Computed values

compound	symmetry	method	N(EF) with SOC [per eV per atom]
PdPtCuAl	Pmmm	r²SCAN	0.17
BiCrS2	R-3m	r²SCAN	0.15